Calculated properties

When CaZn2Sb2 (space group P-3m1) (-1.5% biaxial strain in the (0001) plane, other dimensions held) is calculated with SevenNet-l3i5 (machine-learned potential), the strain energy is 3.664 meV atom⁻¹ and the half-trace of the in-plane stress tensor (compression negative) is -1.535 GPa.
We ran r²SCAN on trigonal ordered Ge$_{0.75}$Si$_{0.25}$ (space group P3m1) ((0001) plane strained biaxially by -4.5%, remaining dimensions unchanged) and found that its strain energy is 66.59 meV atom⁻¹ and its half-trace of the in-plane stress tensor (compression negative) is -11.69 GPa.
When tetragonal potassium tetrabromopalladate(II) (space group P4/mmm) (+2% uniaxial strain parallel to [001]) is calculated with r²SCAN, the strain energy is 0.706 meV atom⁻¹ and the applied uniaxial stress (σ > 0 for tension) is 0.374 GPa.
We ran GGA-PBEsol on cristobalite-like boron phosphate ((110) plane strained biaxially by +1.5%, remaining dimensions unchanged) and found that its strain energy is 2.400 meV atom⁻¹ and its half-trace of the in-plane stress tensor (compression negative) is 2.573 GPa.
We ran Stillinger-Weber (force field) on zinc-blende cadmium sulfide (space group F$\bar{4}$3m) ((111)-plane biaxial strain: -0.75%) and found that its strain energy is 1.223 meV atom⁻¹ and its half-trace of the in-plane stress tensor (compression negative) is -1.064 GPa.
When Pt2Si (space group I4/mmm) (+2.25% uniaxial strain along [100], other dimensions held) is calculated with CHGNet 0.3.0 (machine-learned potential) (remark: doubtful), the strain energy is 5.208 meV atom⁻¹ and the applied uniaxial stress (σ > 0 for tension) is 4.543 GPa.
We ran r²SCAN on rhombohedral GaBAs$_{2}$ (space group R3m) ((0001)-plane biaxial strain: -0.75%) and found that its strain energy is 1.332 meV atom⁻¹ and its half-trace of the in-plane stress tensor (compression negative) is -1.638 GPa.
When KZnAs (space group P63/mmc) (+0.5% uniaxial strain along [0001]) is calculated with PET-OMat-S (machine-learned potential), the strain energy is 0.086 meV atom⁻¹ and the applied uniaxial stress (σ > 0 for tension) is 0.199 GPa.
We ran PBE+D3(BJ) on rhombohedral cadmium chloride (space group R$\bar{3}$m) ((0001)-plane biaxial strain: +2.4%) and found that its strain energy is 4.939 meV atom⁻¹ and its half-trace of the in-plane stress tensor (compression negative) is 1.478 GPa.
When tetragonal ordered Mg$_{0.5}$Hg$_{0.5}$S (space group P$\bar{4}$m2) ((001) plane strained biaxially by +2%, remaining dimensions unchanged) is calculated with GGA-PBEsol, the strain energy is 7.140 meV atom⁻¹ and the half-trace of the in-plane stress tensor (compression negative) is 2.361 GPa.
When cubic BAs (space group F-43m) (-1.2% biaxial strain in the (110) plane) is calculated with GFN1-xTB (tight binding), the strain energy is 4.622 meV atom⁻¹ and the half-trace of the in-plane stress tensor (compression negative) is -4.808 GPa.
We ran Stillinger-Weber (force field) on zinc-blende ZnSe (space group F-43m) (-2% uniaxial strain along [111]) and found that its strain energy is 2.185 meV atom⁻¹ and its applied uniaxial stress (σ > 0 for tension) is -1.521 GPa.